Simulation summary

Formula, Space group, Functional, Remark, top zone-centre optical mode [cm-1]
LiGePSe, R3m, PET-OMat-S (machine-learned potential), without LO-TO splitting, 413